First-principles data

amorphous In-Ga-Zn oxide (In:Ga:Zn = 1:3:6), Ga atom (with a share of the trapped electrons; neighbours O at 1.86, 1.87 and 1.87 Å; nearest metal Zn at 2.61 Å; 1.63 Å from the defect) at an O vacancy (charge 0; the missing O was bonded to 1 Ga and 3 Zn; nearest metals Ga at 1.6 Å, Zn at 1.7 Å, Zn at 1.8 Å, Zn at 2.7 Å and Zn at 3.0 Å); DFT-r2SCAN (remark: such values missed their lab check; a learned potential made the glass; the sign means little, as η is near 1); quadrupole coupling C_Q of ⁷¹Ga: -5.7 MHz; field-gradient asymmetry η: 0.85
initially bare wurtzite ZnO(10-10), then modified (O replaced by 2 Cl: 0.7 per nm²), recoil ejection of ZnCl from the surface, kick along the outward normal to the group ZnCl as a whole with ligands that it shared with its neighbours, which has 2 Zn-O, 1 Zn-Cl and 1 Cl-Zn bonds to the surface and whose Zn lies 1.71 Å below the highest atom, 1.34 nm² cell at 0 K; DFT-r2SCAN (remark: on a coarse k-mesh that may miss the band edges); computed band gap of the slab (before the kick): 1.28 eV
rhombohedral LAO, Sr_La, each chemical potential set to the energy per atom of the pure element; rev-vdW-DF2 with HSE06 band edges (remark: not checked against measurements); formation energy with Fermi level in mid gap: 1.70 eV; most stable charge with Fermi level in mid gap: -1 e
Si-Si bond breaking in SiH2-Si by HF2⁻/NH4⁺ in water, edge site, ten-atom Si cage with H termination, (100)-face cluster model, associative route in 1 M pre-associated etchant with 3 extra explicit solvent waters; LC-ωPBE-D3(BJ)/SMD//B3LYP-D4 (remark: this method missed its lab check); Gibbs energy of the reactant complex relative to the separated reactants (25 °C): 19.9 kJ/mol; Gibbs energy of the first transition state relative to the separated reactants (Si-F forms and 2 H transfers, 25 °C): 79.5 kJ/mol; Gibbs energy of the first intermediate relative to the separated reactants (adduct, 25 °C): 69.4 kJ/mol; Gibbs energy of the second intermediate relative to the separated reactants (with the bond broken and a new group on the center, 25 °C): 114.6 kJ/mol; Gibbs energy of the third transition state relative to the separated reactants (H transfer, 25 °C): 117.1 kJ/mol; Gibbs energy of the product complex relative to the separated reactants (25 °C): -27.8 kJ/mol
α-cristobalite SiO2(101) with 4.9 single silanols per nm², C atom (in a molecule with no bond to the surface; bonded to 2 C and 2 Co) of intact adsorbed dicobalt hexacarbonyl tert-butylacetylene, coverage 0.61 per nm²; r2SCAN on r2SCAN+rVV10 geometries; Bader charge of C (ground state): -0.34 e; Bader charge of C (with the core hole, counting its charge): -1.19 e; adsorbate's gain of Bader electrons with the core hole (which overstates the charge transfer): 0.04
hafnia (Pca2_1, orthorhombic), H_i–Ti_Hf center, charge -2, spin 1/2, about C1 symmetry, nucleus: Hf with 7 O at 2.05 to 2.22 Å, 3.4 Å from the atom with the most spin; DFT-HSE06 (remark: hardly checked against measurements for such a metal; the electron may be partly the host's own; the isotropic part lacks core polarization); principal ¹⁷⁷Hf hyperfine value (smallest in size): 5.32 MHz; principal ¹⁷⁷Hf hyperfine value (middle in size): 5.63 MHz; principal ¹⁷⁷Hf hyperfine value (largest in size): 5.82 MHz
bare buckled-dimer Si(100)-p(2×2) surface, band of the antisymmetric N-C stretch of CH3 bonded to N (the highest in wavenumber of 3 such; one mode per cell) at the reacting site after the step HfCp(NMe2)3 → Hf(C5H5)(NMe2)2* + NMe2*, simulation cell of 1.2 nm²; DFT-PBEsol (remark: the product may have lower forms); harmonic wavenumber: 1183 cm-1
reaction Ru(Me-amd)2(CO)2* → Ru(Me-amd)2(CO)* + CO* on Ru(0001), Me-amd: N,N'-dimethylacetamidinate; RPBE//rev-vdW-DF2 (remark: this method puts whole depositions too far uphill); reaction energy (each species adsorbed separately): -0.29 eV
the reaction Mo(CH3C(CH2)(CH3)N)((CH3)3CN)* → Mo((CH3)3CN)* + CH3C(CH2)(CH3)N* on Si-terminated Mo5Si3(110); RPBE//rev-vdW-DF2 (remark: this method puts whole depositions too far uphill); reaction energy (each species adsorbed separately): 0.50 eV
bare β-Si3N4(0001), C atom (bonded to 3 H and C; one of 2 alike) of intact adsorbed AlMe2(OiPr), coverage 0.67 per nm²; PBEsol ΔSCF on r2SCAN+rVV10 geometries (remark: not checked against measurements; the surface is metastable, as it has a lower form; at best metastable, as a reacted form is lower); core-level C 1s binding-energy shift (relative to C bonded to 3 H and C in gaseous AlMe2(OiPr)): 0.72 eV
clean C54 TiSi2(001) surface, surface Ti atom (bonded to 8 Si, and to Cl of the adsorbate; 0.1 Å above the adsorbate-free surface's top heavy atom; one of 3 alike) beside reacted WCl6 (split into Cl3W (on Si and Ti) and 3 × Cl (on Ti)), 0.64 nm⁻² coverage; PBEsol ΔSCF on r2SCAN+rVV10 geometries (remark: its lab check passed, but had no case like this; the thin slab distorts; the surface is metastable, as it has a lower form; its calibration, in a metal, may not carry over; other products may be lower); core-level Ti 2p3/2 binding energy (from the Fermi level, calibrated to one measured line): 454.18 eV
second transition state in the aqueous cleavage of the Sn-O bond of Sn(OH)3-OIn(OH)2(H2O) (a cluster model of an oxide of In, Ga, Zn or Sn, such as IGZO or ITO) by HF with H3O⁺, 3 further explicit waters, etchant at 1 mol/L, its parts already together, a path on which the metal first binds the new group; at this point: 2 H transfers; B3LYP-D4/C-PCM; Sn-O distance (bond to the leaving group): 2.235 Å; magnitude of the imaginary frequency: 654 cm-1
CuAl2 (I4/mcm), randomly placed Zr atoms on Al sites, 6.2 per 100 lattice sites, or 9% of the Al sites, atoms at rest, averaged over directions; LDA + Kubo-Greenwood on PBEsol geometries (remark: many defects may have changed form on relaxing; not fully relaxed); residual resistivity: 69.6 μΩ cm; residual resistivity per defect concentration: 11 μΩ cm per % of sites
rhodium silicide (Pnma, orthorhombic), Mo diffusion via vacancies, Rh sublattice, paired with V_Rh, lattice parameters b < a < c; optB86b-vdW on r2SCAN geometries (remark: the same calculation in r2SCAN missed its lab check; an upper bound); activation energy of diffusion at a fixed vacancy concentration: 2.40 eV
amorphous indium-zinc oxide (2:1 In:Zn), In atom (bonded to 5 O at 2.12 to 2.22 Å), pristine, quenched model 4; LAK on r2SCAN geometries (remark: such values missed their lab check, which had only other elements; a learned potential made the glass); quadrupole coupling C_Q of ¹¹⁵In: 244 MHz
amorphous In-Ga-Zn oxide (In:Ga:Zn = 2:1:3), O atom (bonded to 1 In and 3 Zn; 2.16 Å from the defect) at an O vacancy (charge +2; the missing O was bonded to 3 In and 1 Zn; nearest metals In at 2.2 Å, Zn at 2.4 Å, In at 2.4 Å, In at 2.5 Å and Zn at 2.8 Å); DFT-r2SCAN (remark: such values missed their lab check; a learned potential made the glass); quadrupole coupling C_Q of ¹⁷O: 2.12 MHz; field-gradient asymmetry η: 0.41
bare Ta(110), ordered monolayer of the phosphonic acid C11H23O3P (R-PO(OH)2 → RPO3H* + ½ H2, R = undec-10-enyl), 3.72 molecules per nm², 2 per cell; optB88-vdW on rev-vdW-DF2 geometries (remark: not checked against measurements; noisy by about 0.05 eV); work function of the uncoated surface: 4.98 eV
InP (F-43m) with Mn replacing 3.12% of the In atoms (6.1×10²⁰ cm⁻³), neutral impurity centers of point symmetry -43m, periodically repeated, lattice vectors from the r2SCAN+rVV10 pristine crystal; DFT-r2SCAN (remark: not checked against measurements); change from spin-orbit coupling in the Fermi level's depth in the band (undoped host with as many holes in rigid bands): 0.028 eV
2×1-reconstructed clean Si(001) surface at −3.0% biaxial in-plane strain, reaction In (second layer) + Si (top layer) → In (top layer) + Si (second layer) (direct exchange between the top two layers; the two bonded atoms swap places directly, with no adatom or vacancy to help), surface supercell of 2.22 nm²; transition-state theory on rev-vdW-DF2//r2SCAN+rVV10 (remark: not checked against measurements; the surface rearranged as it relaxed; this method's largest rise lies between other states); log10 of the rate constant of crossing the barrier in s⁻¹ (from an intermediate, 400 °C): 10.2; log10 of the rate constant of crossing the barrier in s⁻¹ (from an intermediate, 600 °C): 10.9; log10 of the rate constant of crossing the barrier in s⁻¹ (from an intermediate, 800 °C): 11.4; log10 of the rate constant of crossing the barrier in s⁻¹ (from an intermediate, 1000 °C): 11.7
adsorbate-free W (110) facet, intact adsorbed SiH(NMe2)3, 0.88 nm⁻² coverage; r2SCAN on r2SCAN+rVV10 geometries (remark: at best metastable, as a reacted form is lower); work function with the adsorbate: 3.36 eV
the reaction Hf(NH2)Cp2Cl* + H* → Hf(NH2)Cp2* + HCl* on Hf/N-terminated HfN(100); r2SCAN+rVV10//rev-vdW-DF2 (remark: the same calculation in rev-vdW-DF2 missed its lab check; the path may rise further; the barrier may be far too high, as the path may not begin at the reactant's lowest pose; only an estimate, as no saddle converged; a reactant or product has no intact minimum); activation barrier from the separately adsorbed reactants: 4.52 eV
wurtzite GaN (P63mc), Fe on Ga's site next to In on Ga's site, charge +1, spin 2, about Cs symmetry, nucleus: Ga with 4 N at 1.93 to 1.99 Å, 3.24 Å from the atom with the most spin, mean of 2 alike; DFT-HSE06 (remark: the isotropic part lacks core polarization); isotropic ⁶⁹Ga hyperfine coupling a: 13.0 MHz; axial ⁶⁹Ga hyperfine coupling b (A∥ = a + 2b): 0.93 MHz
amorphous gallium-zinc oxide (1:2 Ga:Zn), O atom (neighbours Zn at 1.88 Å (which has 4 O), Zn at 1.89 Å (4 O), Zn at 1.90 Å (5 O)), defect-free quenched configuration #1, spectral broadening 1 eV, measured ZnO peak used as the energy calibration standard; LAK with a full core hole on r2SCAN geometries (remark: such values missed their lab check; a learned potential made the glass); onset of the O K-edge absorption (where the cross-section reaches 0.25 Mb): 531.62 eV; centroid of the O K-edge absorption (over 528 to 548 eV): 538.44 eV; peak energy of the O K-edge absorption (1st of 3 peaks): 536.0 eV; peak energy of the O K-edge absorption (2nd of 3 peaks): 541.2 eV; peak energy of the O K-edge absorption (3rd of 3 peaks): 543.3 eV
YAG (YAG), vanadium at the Y position, each chemical potential set to the energy per atom of the pure element; DFT-HSE06 (remark: a hybrid suits this metal reservoir poorly; not checked against measurements); formation energy with Fermi level in mid gap: 3.73 eV; most stable charge with Fermi level in mid gap: 0.00 e; formation energy with Fermi level at valence band top (charge +2): 1.16 eV; formation energy with Fermi level at valence band top (charge +1): 1.91 eV; formation energy with Fermi level at valence band top (charge 0): 3.73 eV; formation energy with Fermi level at valence band top (charge -1): 8.15 eV